Calculated properties

Compound  Symmetry  Case  Method  Remark  Result
4H-silicon carbide  -  lanthanum at the carbon position (La_C), 4H, C(h) site, q = +3, La off-center, no phonon–carrier scattering, defect density 1e20 cm⁻³, orientational average  r²SCAN + T-matrix and Boltzmann transport  this method missed its lab check on dopants that give free carriers  LTC at 300 K with the defect modelled solely by its mass difference ΔM 148 W/mK
zinc-blende ZnSe  -  antimony at the selenium position (Sb_Se), charge -1, defect conc. 1E20 cm-3, w/o free-carrier scattering  PBEsol (partly with r²SCAN force constants) + T-matrix and Boltzmann transport  the same calculation in r2SCAN missed its lab check on dopants that give free carriers; the change in the bonds probably reaches beyond the atoms calculated  LTC at 300 K with the defect modelled solely by its mass difference ΔM 17.3 W/mK
wurtzite gallium nitride  P6_3mc  cobalt at the gallium position (Co_Ga), defect charge +2, conc. 1E20 cm-3, w/o free-carrier scattering, directional avg.  r²SCAN + T-matrix and Boltzmann transport  this method missed its lab check on dopants that give free carriers; the defect's scattering is probably a little low; the change in the bonds probably reaches beyond the atoms calculated  lattice thermal conductivity at 300 K with defect scattering from force-constant changes only 163 W/mK
wurtzite aluminum nitride  P6_3mc  tungsten at the aluminum position (W_Al), defect charge +2, spin moment 1 μB, scattering by free carriers excluded, direction-averaged  HSE06 (partly with r²SCAN force constants) + T-matrix and Boltzmann transport  the same calculation in r2SCAN missed its lab check on dopants that give free carriers; the defect's scattering is probably a little low; leaves out scattering by the defect's spin or reorientation; rough, as it's largely extrapolated to long waves; from a small supercell, whose images affect the defect strongly; the force constants are rough  lattice thermal conductivity at 300 K for a defect concentration of 1 × 10²¹ cm⁻³ 22.1 W/mK
cubic magnesium oxide  Fm-3m  vanadium at the magnesium position, charge state +1, 2 unpaired electrons, free-carrier scattering neglected, defect concentration 1 × 10²⁰ cm⁻³  PBEsol (partly with r²SCAN force constants) + T-matrix and Boltzmann transport  the same calculation in r2SCAN missed its lab check on dopants that give free carriers; leaves out scattering by the defect's spin or reorientation; sensitive to a small gap between the defect's levels  LTC at 300 K with the defect modelled solely by its mass difference ΔM 48.0 W/mK
zinc-blende ZnTe  -  gallium at the zinc position (Ga_Zn), charge +1, defect conc. 1E20 cm-3, w/o free-carrier scattering  PBEsol (partly with r²SCAN force constants) + T-matrix and Boltzmann transport  the same calculation in r2SCAN missed its lab check on dopants that give free carriers; the defect's scattering is probably a little low  lattice thermal conductivity at 300 K with defect scattering from force-constant changes only 20.5 W/mK
diamond-cubic germanium  Fd-3m  platinum interstitial (Pt_i), charge-neutral  r²SCAN + T-matrix and Boltzmann transport  this method missed its lab check  phonon thermal conductivity at 300 K and a defect density of 1 × 10¹⁷ cm⁻³ 60.1 W/mK; κL at 300 K with 1 × 10¹⁸ defects/cm³ 58.2 W/mK; kL (300 K, defect conc. 1e19 cm⁻³) 49.5 W/mK; phonon thermal conductivity at 300 K and a defect density of 1 × 10²⁰ cm⁻³ 27.8 W/mK; lattice thermal conductivity at 300 K for a defect concentration of 1 × 10²¹ cm⁻³ 9.49 W/mK
c-silicon  -  manganese at a substitutional site (Mn_Si), charge state +1, 2 unpaired electrons, free-carrier scattering neglected, defect concentration 1 × 10²⁰ cm⁻³  PBEsol (partly with r²SCAN force constants) + T-matrix and Boltzmann transport  the same calculation in r2SCAN missed its lab check on dopants that give free carriers; leaves out scattering by the defect's spin or reorientation; from a small supercell, whose images affect the defect strongly; sensitive to a small gap between the defect's levels  LTC at 300 K with the defect modelled solely by its mass difference ΔM 104 W/mK; lattice thermal conductivity at 300 K with defect scattering from force-constant changes only 71.4 W/mK
rhombohedral indium gallium zinc oxide  R3m  yttrium at the gallium position (Y_Ga), ordered cell, neutral defect density 1e20 cm⁻³  HSE06 (partly with r²SCAN force constants) + T-matrix and Boltzmann transport  the same calculation in r2SCAN missed its lab check; the real, disordered material conducts heat much less well  κL ∥ c at 300 K 16.8 W/mK
alpha-gallium oxide  R-3c  tungsten at the gallium position (W_Ga), charge +3, defect conc. 1E20 cm-3, w/o free-carrier scattering  r²SCAN + T-matrix and Boltzmann transport  this method missed its lab check on dopants that give free carriers; the defect's scattering is probably a little low  κ_lat perpendicular to c at 300 K 11.9 W/mK; κL ∥ c at 300 K 13.0 W/mK
C  Fd-3m  Er on C's site, charge +1, no free-carrier scattering, 1e20 defects/cm³  r²SCAN + T-matrix and Boltzmann transport  this method missed its lab check on dopants that give free carriers; may not be converged in the phonon mesh; rough, as its electronic state depends on the k-points; its structure depends on the supercell's size  LTC at 300 K with the defect modelled solely by its mass difference ΔM 500 W/mK; lattice thermal conductivity at 300 K with defect scattering from force-constant changes only 421 W/mK
β-silicon nitride  -  vanadium at the silicon position, defect charge +1, conc. 1E20 cm-3, w/o free-carrier scattering, directional avg.  r²SCAN + T-matrix and Boltzmann transport  this method missed its lab check on dopants that give free carriers; the defect's scattering is probably a little low; this method makes the pure crystal's conductivity far too high  lattice thermal conductivity at 300 K with defect scattering from force-constant changes only 151 W/mK
bixbyite indium oxide  -  manganese at the indium position (Mn_In), site In (C2), q = +2, 2 unpaired electrons, free-carrier scattering off, N_def = 1×10²⁰/cm³  PBEsol (partly with r²SCAN force constants) + T-matrix and Boltzmann transport  the same calculation in r2SCAN missed its lab check on dopants that give free carriers; the defect's scattering is probably a little low; leaves out scattering by the defect's spin or reorientation  κL (300 K, boundary MFP 20 nm) 3.18 W/mK; κL (300 K, boundary MFP 100 nm) 5.18 W/mK; κL (300 K, boundary MFP 1000 nm) 8.76 W/mK
α-alumina  -  chromium at the aluminum position (Cr_Al), charge state -1, 4 unpaired electrons, free-carrier scattering neglected, defect concentration 1 × 10²⁰ cm⁻³, directionally averaged  PBEsol (partly with r²SCAN force constants) + T-matrix and Boltzmann transport  the same calculation in r2SCAN missed its lab check on dopants that give free carriers; leaves out scattering by the defect's spin or reorientation; sensitive to a small gap between the defect's levels  LTC at 300 K with the defect modelled solely by its mass difference ΔM 34.2 W/mK